Relaxed structures from a DFT study of Si on Al's site at the As core of the 30° Shockley partial in AlAs (F-43m)

They can include metastable forms and reference structures, such as a clean host or a free molecule. Learned potentials proposed many of the starting structures, and made any amorphous part.

The defect in the dipole's cell (Al287As288Si, charge -1), relaxed in r2SCAN:
576
Lattice="21.4726 -19.6914 0.9582 20.3661 19.6914 -0.876 0 0 16.0645" pbc="T T T"
As 12.515 9.414 -0.374
Al 14.851 10.228 -0.252
Al 28.778 10.256 -0.314
As 17.221 6.143 -0.205
As 24.191 6.136 -0.175
Al 19.544 6.956 -0.172
Al 26.502 6.954 -0.23
As 19.525 9.419 -0.184
As 26.473 9.414 -0.233
Al 21.847 10.237 -0.179
As 14.879 12.693 -0.225
Al 24.187 13.498 -0.176
Al 24.258 3.677 -0.12
As 21.858 12.706 -0.142
Al 17.211 13.51 -0.148
As 17.277 15.969 -0.057
As 24.252 15.994 -0.098
Al 15.127 0.406 0.01
Al 22.069 0.399 0.026
Al 19.608 16.809 -0.031
As 12.847 -0.422 0.073
Al 12.967 -2.87 0.242
Al 26.908 -2.865 0.222
As 29.343 -6.96 0.385
Al 10.73 -6.174 0.427
As 10.694 -3.743 0.4
As 31.692 -3.6 0.371
Al 31.671 -6.087 0.476
As 8.415 -6.989 0.595
Si 6.139 -2.879 0.736
Al 34.045 -2.82 0.831
As 6.228 -0.487 0.877
Al 3.955 0.394 0.944
As 41.25 -0.422 1.092
Al 38.958 0.414 1.146
As 34.205 -0.375 1.233
As 4.263 2.846 1.213
Al 6.628 3.643 1.303
As 6.665 6.117 1.387
Al 34.543 3.752 1.48
As 34.586 6.201 1.514
As 32.234 3.026 1.637
Al 9.009 6.918 1.555
Al 11.348 10.26 1.611
As 11.435 2.81 1.685
As 13.707 6.135 1.71
Al 29.956 7.024 1.659
As 29.939 9.472 1.677
As 9.456 -0.525 1.822
Al 13.749 3.669 1.787
Al 27.724 3.687 1.828
As 20.709 6.134 1.843
As 27.666 6.151 1.771
Al 23.025 6.949 1.833
Al 16.036 6.952 1.79
As 16.026 9.415 1.768
As 22.996 9.409 1.826
Al 18.354 10.231 1.822
Al 25.311 10.219 1.785
As 25.303 12.678 1.826
As 30.079 -0.43 1.917
As 18.455 2.861 1.889
As 25.422 2.86 1.893
Al 20.772 3.674 1.901
As 18.375 12.693 1.859
Al 20.699 13.514 1.879
As 23.258 -0.424 2.034
Al 18.578 0.405 2.032
Al 25.562 0.402 2.002
As 20.769 15.975 1.955
Al 23.087 16.831 1.965
As 16.267 -0.409 2.059
Al 11.642 0.366 2.072
As 18.753 -16.815 2.215
Al 21.071 -15.986 2.18
Al 21.141 -6.15 2.248
As 21.08 -3.693 2.174
Al 16.409 -2.863 2.189
Al 23.397 -2.879 2.18
As 21.144 -13.526 2.253
Al 16.528 -12.686 2.309
Al 23.471 -12.712 2.266
As 23.495 -10.251 2.287
As 16.533 -10.232 2.328
Al 18.847 -9.419 2.285
Al 25.825 -9.442 2.331
As 18.824 -6.963 2.261
As 25.815 -6.979 2.297
Al 14.17 -6.138 2.33
As 14.106 -3.684 2.271
As 28.099 -3.694 2.27
Al 30.42 -2.833 2.307
Al 32.207 0.673 2.304
Al 11.887 -9.408 2.445
Al 28.143 -6.154 2.368
Al 9.557 -2.833 2.396
As 30.499 -10.289 2.471
As 11.859 -6.952 2.453
As 32.841 -6.949 2.515
Al 7.238 -6.195 2.602
As 7.243 -3.72 2.647
Al 35.184 -6.16 2.731
As 35.241 -3.698 2.82
Al 37.595 -2.886 2.917
Al 7.557 0.362 2.937
As 2.859 -0.408 2.985
Al 0.557 0.421 3.039
As 37.807 -0.431 3.13
Al 35.507 0.373 3.225
As 7.796 2.816 3.329
As 35.662 2.855 3.447
Al 33.429 7.013 3.533
Al 10.175 3.578 3.616
As 10.18 6.07 3.6
As 12.515 9.414 3.643
Al 31.141 3.833 3.676
As 31.101 6.268 3.663
Al 12.508 6.933 3.695
Al 28.776 10.27 3.697
As 14.944 2.853 3.83
As 28.888 2.862 3.824
As 17.213 6.132 3.812
As 24.193 6.138 3.838
Al 19.537 6.947 3.845
Al 26.504 6.963 3.783
As 19.517 9.408 3.832
As 26.473 9.422 3.784
Al 14.849 10.232 3.765
Al 21.837 10.225 3.839
As 14.873 12.7 3.793
As 21.949 2.857 3.917
Al 17.27 3.672 3.88
Al 24.255 3.678 3.892
As 21.846 12.687 3.878
Al 17.208 13.512 3.87
Al 24.162 13.507 3.854
As 24.208 15.969 3.939
As 19.783 -0.419 4.033
As 26.691 -0.423 4.042
Al 22.084 0.4 4.024
Al 28.992 0.383 3.962
As 17.272 15.973 3.963
Al 19.607 16.808 3.984
Al 15.078 0.399 4.062
As 22.227 -16.811 4.178
Al 17.598 -15.994 4.237
Al 24.568 -16.003 4.184
As 17.595 -3.692 4.19
As 24.578 -3.703 4.21
Al 19.903 -2.874 4.167
Al 26.899 -2.872 4.245
As 12.76 -0.422 4.165
As 17.669 -13.529 4.301
As 24.635 -13.538 4.27
Al 19.985 -12.707 4.268
Al 26.973 -12.727 4.341
As 20.004 -10.246 4.29
Al 15.372 -9.417 4.342
Al 22.326 -9.431 4.29
As 15.346 -6.965 4.32
As 22.31 -6.972 4.264
Al 24.635 -6.161 4.291
Al 17.656 -6.147 4.265
Al 12.93 -2.871 4.279
As 27.001 -10.257 4.353
As 13.062 -10.232 4.422
As 29.347 -6.954 4.4
As 31.705 -3.591 4.382
Al 29.335 -9.434 4.455
Al 10.694 -6.125 4.473
Al 31.676 -6.082 4.489
As 10.611 -3.658 4.473
As 8.391 -6.963 4.608
Al 6.144 -2.87 4.755
Al 34.082 -2.851 4.832
As 6.359 -0.423 4.937
Al 32.274 0.674 4.893
Al 4.058 0.426 4.997
As 41.222 -0.42 5.106
Al 38.921 0.413 5.173
As 4.256 2.88 5.241
As 34.408 -0.442 5.266
Al 6.614 3.676 5.317
As 6.663 6.141 5.404
Al 34.564 3.758 5.475
As 34.592 6.206 5.52
Al 9.008 6.929 5.573
Al 11.348 10.264 5.626
As 11.392 2.782 5.711
As 32.275 3.006 5.656
As 13.694 6.115 5.73
Al 29.947 7.031 5.687
As 29.932 9.477 5.695
Al 13.734 3.644 5.808
Al 27.714 3.689 5.816
As 27.659 6.151 5.783
Al 16.027 6.94 5.806
Al 23.027 6.947 5.848
As 16.019 9.405 5.782
As 22.994 9.404 5.842
Al 18.348 10.223 5.837
Al 25.308 10.218 5.805
As 25.298 12.673 5.847
As 18.467 2.86 5.901
As 25.414 2.86 5.904
Al 20.781 3.674 5.916
As 20.712 6.133 5.858
As 18.367 12.684 5.873
Al 20.69 13.51 5.894
As 16.336 -0.423 6.035
As 30.272 -0.363 5.961
Al 18.626 0.405 6.027
Al 25.529 0.401 6.028
As 20.746 15.97 5.978
Al 23.063 16.816 5.966
As 23.235 -0.428 6.053
As 18.746 -16.815 6.23
Al 21.068 -15.987 6.196
As 21.076 -3.695 6.188
Al 16.429 -2.878 6.191
Al 23.392 -2.882 6.196
Al 11.646 0.369 6.24
As 21.142 -13.526 6.268
Al 16.532 -12.684 6.321
Al 23.471 -12.711 6.279
As 16.533 -10.23 6.342
As 23.497 -10.248 6.301
Al 18.847 -9.419 6.299
As 18.822 -6.964 6.275
As 25.824 -6.97 6.315
Al 14.183 -6.167 6.334
Al 21.139 -6.152 6.263
As 14.131 -3.715 6.258
As 28.124 -3.671 6.283
Al 30.451 -2.795 6.319
Al 11.895 -9.448 6.439
Al 25.828 -9.436 6.351
As 11.881 -7.007 6.425
Al 28.153 -6.138 6.383
As 30.499 -10.281 6.488
As 32.839 -6.946 6.532
Al 9.545 -2.995 6.621
Al 7.238 -6.2 6.653
As 7.233 -3.759 6.736
Al 35.18 -6.158 6.756
As 35.229 -3.696 6.858
Al 37.58 -2.877 6.939
As 2.854 -0.412 6.968
Al 0.561 0.422 7.03
Al 7.366 0.42 7.057
As 37.756 -0.418 7.174
As 9.552 -0.607 7.286
Al 35.457 0.438 7.304
As 7.778 2.85 7.345
As 35.659 2.897 7.473
Al 33.428 6.997 7.547
As 10.175 6.079 7.618
Al 10.171 3.592 7.653
Al 31.116 3.768 7.667
As 31.107 6.22 7.669
Al 12.507 6.936 7.713
As 12.513 9.415 7.658
Al 28.77 10.25 7.724
As 14.969 2.855 7.841
As 28.852 2.885 7.83
As 17.219 6.139 7.827
Al 26.5 6.95 7.802
As 19.516 9.409 7.848
As 26.469 9.406 7.801
Al 14.849 10.226 7.78
As 14.875 12.691 7.807
Al 29.024 0.434 7.914
As 21.952 2.855 7.935
Al 17.286 3.682 7.891
Al 24.26 3.675 7.911
As 24.19 6.133 7.856
Al 19.542 6.95 7.859
Al 21.836 10.225 7.854
As 21.839 12.685 7.894
Al 17.206 13.508 7.883
Al 24.153 13.507 7.867
As 26.724 -0.414 8.03
Al 15.239 0.408 8.048
As 17.267 15.967 7.974
As 24.184 15.964 7.952
Al 19.595 16.806 8
As 12.995 -0.466 8.123
As 19.782 -0.419 8.058
Al 22.082 0.398 8.05
As 22.223 -16.809 8.195
Al 24.558 -15.986 8.212
As 17.597 -3.696 8.208
As 24.584 -3.696 8.223
Al 19.904 -2.875 8.184
Al 17.603 -15.985 8.257
As 17.669 -13.521 8.318
As 24.631 -13.525 8.289
Al 19.986 -12.703 8.284
As 20.005 -10.242 8.305
Al 22.327 -9.429 8.305
As 15.346 -6.975 8.339
As 22.312 -6.968 8.278
Al 17.656 -6.151 8.282
Al 24.638 -6.157 8.307
Al 13.012 -2.928 8.292
Al 26.907 -2.865 8.254
Al 26.973 -12.729 8.369
As 27 -10.259 8.374
As 13.056 -10.247 8.439
Al 15.368 -9.428 8.359
As 29.343 -6.955 8.418
As 31.693 -3.598 8.403
Al 29.333 -9.433 8.473
Al 10.75 -6.302 8.482
Al 31.672 -6.084 8.508
As 10.772 -3.896 8.491
As 8.401 -7 8.638
Al 6.12 -2.875 8.786
Al 34.048 -2.819 8.862
As 6.186 -0.419 9.012
Al 3.936 0.434 9.033
As 41.24 -0.422 9.104
Al 38.952 0.415 9.166
As 34.206 -0.373 9.261
As 4.238 2.883 9.264
Al 6.613 3.651 9.364
As 6.662 6.123 9.433
Al 34.542 3.753 9.511
As 34.584 6.201 9.545
Al 9.005 6.925 9.597
Al 11.347 10.262 9.644
As 11.446 2.808 9.709
As 32.233 3.026 9.667
As 13.71 6.134 9.742
Al 29.952 7.017 9.693
As 29.936 9.463 9.715
Al 13.767 3.67 9.818
As 27.663 6.144 9.803
Al 16.039 6.951 9.822
As 16.023 9.413 9.8
Al 25.312 10.224 9.817
As 9.62 -0.628 9.855
As 18.469 2.863 9.918
As 25.421 2.858 9.926
Al 20.782 3.678 9.932
Al 27.723 3.683 9.86
As 20.713 6.136 9.874
Al 23.029 6.95 9.865
As 22.997 9.408 9.857
Al 18.35 10.227 9.854
As 18.363 12.688 9.892
As 25.308 12.68 9.853
Al 20.684 13.509 9.909
As 30.077 -0.43 9.951
Al 25.561 0.4 10.035
As 20.729 15.968 9.999
Al 23.043 16.812 9.972
As 16.357 -0.421 10.085
As 23.257 -0.424 10.069
Al 11.819 0.387 10.076
Al 18.64 0.409 10.062
As 18.749 -16.814 10.246
Al 21.066 -15.983 10.213
As 21.08 -3.693 10.206
Al 16.45 -2.877 10.219
Al 23.397 -2.879 10.212
As 21.141 -13.523 10.285
Al 16.526 -12.687 10.34
Al 23.467 -12.706 10.299
As 23.492 -10.245 10.319
Al 18.845 -9.42 10.316
As 18.823 -6.963 10.293
As 25.814 -6.978 10.333
Al 21.14 -6.151 10.279
As 14.159 -3.723 10.304
As 28.098 -3.692 10.303
Al 30.42 -2.832 10.339
Al 32.207 0.673 10.335
As 16.531 -10.233 10.361
Al 25.824 -9.442 10.371
Al 14.194 -6.175 10.36
Al 28.141 -6.152 10.402
As 30.497 -10.283 10.505
Al 11.906 -9.477 10.478
As 11.904 -7.046 10.486
As 32.84 -6.948 10.548
Al 9.598 -3.026 10.46
Al 7.249 -6.18 10.666
Al 35.183 -6.159 10.763
As 7.264 -3.734 10.76
As 35.24 -3.698 10.853
Al 37.593 -2.885 10.952
As 2.779 -0.419 11.006
Al 7.564 0.328 10.99
Al 0.508 0.426 11.065
As 37.804 -0.43 11.156
Al 35.505 0.374 11.255
As 7.837 2.784 11.355
As 35.658 2.857 11.481
As 10.187 6.068 11.627
Al 33.433 7.002 11.576
Al 10.204 3.576 11.667
Al 31.141 3.829 11.709
As 31.102 6.263 11.696
Al 12.513 6.937 11.728
As 12.516 9.416 11.674
Al 28.777 10.264 11.742
As 17.221 6.139 11.844
Al 26.504 6.96 11.816
As 26.474 9.417 11.814
Al 14.849 10.234 11.798
As 14.87 12.701 11.826
As 14.966 2.86 11.859
As 28.887 2.861 11.858
Al 17.285 3.68 11.909
Al 24.256 3.678 11.926
As 24.194 6.138 11.872
Al 19.543 6.951 11.876
As 19.519 9.41 11.864
Al 21.838 10.226 11.868
As 21.844 12.686 11.905
Al 17.204 13.512 11.904
Al 24.158 13.508 11.869
As 24.198 15.965 11.945
Al 28.991 0.382 11.996
As 21.95 2.858 11.951
As 17.264 15.972 12.004
Al 19.596 16.807 12.026
As 12.899 -0.44 12.128
As 19.794 -0.417 12.086
As 26.688 -0.423 12.077
Al 15.171 0.407 12.062
Al 22.092 0.401 12.066
As 22.211 -16.807 12.214
Al 24.549 -15.981 12.23
As 17.608 -3.693 12.236
As 24.576 -3.701 12.244
Al 19.913 -2.873 12.206
Al 17.594 -15.992 12.269
As 17.666 -13.527 12.336
As 24.627 -13.522 12.309
Al 19.982 -12.705 12.301
As 20.001 -10.243 12.324
Al 22.324 -9.43 12.325
As 22.308 -6.97 12.299
Al 24.633 -6.159 12.326
Al 17.662 -6.148 12.304
Al 12.979 -2.897 12.295
Al 26.897 -2.872 12.279
Al 26.974 -12.737 12.392
As 27.002 -10.263 12.393
Al 15.375 -9.423 12.382
As 15.355 -6.971 12.367
As 29.346 -6.955 12.434
As 31.705 -3.591 12.415
As 13.069 -10.249 12.476
Al 29.334 -9.435 12.491
Al 10.737 -6.218 12.486
Al 31.675 -6.082 12.522
As 10.709 -3.789 12.484
As 8.403 -6.973 12.66
Al 6.121 -2.836 12.789
Al 34.081 -2.851 12.866
Al 32.276 0.671 12.925
As 6.235 -0.397 12.953
Al 3.971 0.433 12.995
As 41.194 -0.42 13.142
Al 38.902 0.414 13.208
As 34.412 -0.443 13.299
As 4.25 2.878 13.264
Al 6.639 3.605 13.366
As 6.673 6.091 13.44
Al 34.564 3.758 13.513
As 34.593 6.205 13.566
Al 9.01 6.913 13.606
As 9.464 -0.561 13.7
As 11.439 2.8 13.733
As 32.276 3.003 13.689
Al 29.95 7.026 13.721
As 29.94 9.469 13.731
Al 11.346 10.26 13.659
Al 13.753 3.665 13.837
Al 27.714 3.689 13.85
As 13.709 6.132 13.758
As 27.66 6.151 13.817
Al 16.037 6.951 13.837
As 16.026 9.414 13.814
Al 25.314 10.219 13.832
As 18.467 2.865 13.937
As 25.413 2.86 13.939
As 20.714 6.136 13.891
Al 23.03 6.95 13.881
As 22.999 9.41 13.873
Al 18.354 10.229 13.87
As 18.373 12.69 13.906
As 25.307 12.678 13.861
Al 20.696 13.512 13.92
As 30.273 -0.364 13.994
Al 20.781 3.677 13.95
As 20.764 15.971 14.018
Al 23.077 16.829 13.958
As 16.323 -0.413 14.094
As 23.233 -0.426 14.097
Al 11.648 0.347 14.091
Al 18.617 0.409 14.075
Al 25.528 0.402 14.066
Al 21.058 -15.984 14.231
As 21.076 -3.693 14.231
Al 16.434 -2.869 14.231
Al 23.392 -2.88 14.233
As 18.737 -16.815 14.264
As 21.138 -13.523 14.303
Al 23.466 -12.709 14.319
As 23.495 -10.246 14.337
Al 18.846 -9.417 14.337
As 18.822 -6.961 14.317
As 25.823 -6.97 14.347
Al 21.138 -6.15 14.3
As 14.139 -3.7 14.309
As 28.123 -3.672 14.316
Al 16.532 -12.682 14.359
As 16.533 -10.228 14.384
Al 25.827 -9.436 14.385
Al 14.187 -6.152 14.374
Al 28.152 -6.138 14.416
Al 30.45 -2.796 14.352
As 30.499 -10.293 14.519
Al 11.9 -9.444 14.491
As 11.89 -7.003 14.487
Al 9.57 -2.836 14.478
As 32.837 -6.95 14.565
Al 7.24 -6.182 14.697
Al 35.179 -6.159 14.79
As 7.232 -3.705 14.808
As 35.226 -3.697 14.894
Al 37.577 -2.878 14.978
As 2.807 -0.41 14.985
Al 7.609 0.297 14.988
Al 0.527 0.426 15.065
As 37.756 -0.419 15.218
Al 35.457 0.435 15.343
As 7.817 2.761 15.395
As 35.659 2.894 15.509
As 10.181 6.063 15.645
Al 33.427 7.009 15.591
Al 10.188 3.568 15.679
Al 31.119 3.768 15.701
As 31.111 6.219 15.703
Al 12.508 6.933 15.742
Al 29.026 0.435 15.946
As 14.96 2.863 15.876
As 28.853 2.887 15.864
Al 17.278 3.682 15.925
As 21.949 2.857 15.97
As 19.763 -0.416 16.108
As 26.727 -0.413 16.064
As 22.221 -16.808 16.224
Al 24.564 -15.998 16.237
Al 19.897 -2.872 16.224
Al 17.602 -15.985 16.293
As 24.633 -13.535 16.323
Al 19.986 -12.703 16.319
As 20.006 -10.243 16.34
Al 22.328 -9.428 16.34
As 22.314 -6.968 16.313
Al 24.638 -6.155 16.339
Al 17.65 -6.142 16.322
As 17.587 -3.686 16.255
As 24.585 -3.696 16.257
As 17.67 -13.523 16.354
Al 26.977 -12.742 16.389
As 27.002 -10.268 16.401
Al 15.366 -9.414 16.399
As 15.339 -6.959 16.385
As 13.054 -10.229 16.494
Al 29.334 -9.44 16.503
